Simulation summary

Ba2SrSnO (space group P4/mmm, tetragonal) by LAK (remark: doubtful: the cell and its end members may not have kept one structure) -> energy of mixing from Ba3SnO and Sr3SnO in the Pm-3m structure 24.91 meV/atom